Computed values

* gas-phase reaction CoCp(CO)2 → Co(CO)2 + Cp: r2SCAN-D4//PBE0-D3(BJ) (remark: not checked against measurements) reaction enthalpy at 298 K 367.7 kJ/mol
* gas-phase reaction TeHPh → Te + C6H6: r2SCAN-D4//PBE0-D3(BJ) (remark: not checked against measurements; spin-orbit coupling is treated only roughly) reaction enthalpy at 298 K 69.1 kJ/mol
* gas-phase ligand exchange between MoCl5 and SiH(CH3)3 to form MoHCl4 and SiCl(CH3)3: PW6B95-D3(BJ)//ωB97X-D3(BJ) (remark: not checked against measurements) reaction enthalpy at 298 K -52.8 kJ/mol
* gas-phase reaction Ir(EtCp)(chd) → Ir(EtCp) + chd, chd: 1,3-cyclohexadiene: RPBE//PBE0-D3(BJ) (remark: not checked against measurements) reaction enthalpy at 298 K 375.9 kJ/mol
* gas-phase reaction In(OEt)3 + HF → InF(OEt)2 + EtOH: PBE0-D3(BJ) (remark: not checked against measurements) reaction enthalpy at 298 K -29.5 kJ/mol, reaction entropy at 298 K and 1 bar 28 J/(mol K)
* gas-phase reaction SiH2(NMe2)2 + H2O → SiH2(NMe2)(OH) + HNMe2: ωB97M(2)//PBE0-D3(BJ) (remark: not checked against measurements) reaction enthalpy at 298 K -36.8 kJ/mol
* the gas-phase protolysis Pt(CH2CHCH2)2 + HCOOH → Pt(CH2CHCH2)(HCOO) + CH3CHCH2: PW6B95-D3(BJ)//ωB97X-D3(BJ) (remark: the same calculation in ωB97M-V missed its lab check on transition metals' reaction enthalpies) reaction enthalpy at 298 K -7.3 kJ/mol
* gas-phase reaction Si(CH3)3(N(CH3)2) + SiH(NH2)3 → SiH(CH3)3 + Si(NH2)3(N(CH3)2), second reactant: a molecular model of a hydride on nitride; surface modeled: silicon nitride: ωB97M-V//ωB97X-D3(BJ) (remark: not checked against measurements) reaction enthalpy at 298 K -14.0 kJ/mol, Gibbs energy of reaction at 100 °C and 1 bar -7.3 kJ/mol, Gibbs energy of reaction at 200 °C and 1 bar -5.6 kJ/mol, Gibbs energy of reaction at 300 °C and 1 bar -3.9 kJ/mol, Gibbs energy of reaction at 400 °C and 1 bar -2.2 kJ/mol
* gas-phase reaction Al(OEt)3 + H2O → Al(OH)(OEt)2 + EtOH: ωB97M(2)//PBE0-D3(BJ) (remark: not checked against measurements) reaction enthalpy at 298 K -1.0 kJ/mol
* gas-phase reaction Al(acac)I2 → AlI2 + acac, acac: acetylacetonate: ωB97M(2)//PBE0-D3(BJ) (remark: not checked against measurements) reaction enthalpy at 298 K 565.6 kJ/mol
* the gas-phase protolysis SiH3N(CH3)2 + HCl → SiH2ClN(CH3)2 + H2: PW6B95-D3(BJ)//ωB97X-D3(BJ) reaction enthalpy at 298 K -103.4 kJ/mol
* gas-phase reaction Al(CH3CH(CH2)CH3)2(dmap) → Al(dmap) + CH3CH(CH3)CH2CH2CH(CH3)CH3, dmap: 1-dimethylamino-2-propoxide: optB88-vdW//PBE0-D3(BJ) (remark: not checked against measurements) reaction enthalpy at 298 K 134.4 kJ/mol
* gas-phase reaction TaF5 + SiH4 → TaHF4 + SiH3F: ωB97M-V//PBE0-D3(BJ) (remark: not checked against measurements) reaction enthalpy at 298 K 47.7 kJ/mol, Gibbs energy of reaction at 298 K and 1 bar 41 kJ/mol, Gibbs energy of reaction at 500 K and 1 bar 35 kJ/mol, Gibbs energy of reaction at 700 K and 1 bar 31 kJ/mol
* the gas-phase reaction Nb(NMe2)5 + SiH4 → NbH(NMe2)4 + SiH3(NMe2): PBE0-D3(BJ) (remark: not checked against measurements) reaction enthalpy at 298 K 14.3 kJ/mol, reaction entropy at 298 K and 1 bar 70 J/(mol K)
* gas-phase oxidative addition Rh(acac) + N2H4 → Rh(acac)(NH2)2, acac: acetylacetonate: PBE0-D3(BJ)//ωB97X-D3(BJ) (remark: the same calculation in ωB97M-V missed its lab check on transition metals' reaction enthalpies; a ground state's spin is unsure) reaction enthalpy at 298 K -256.7 kJ/mol
* gas-phase reaction MoOF4 + Si(NH2)4 → MoO(NH2)F3 + SiF(NH2)3, second reactant: a molecular model of an amino group; surface modeled: silicon nitride: PW6B95-D3(BJ)//ωB97X-D3(BJ) (remark: not checked against measurements) reaction enthalpy at 298 K -50.1 kJ/mol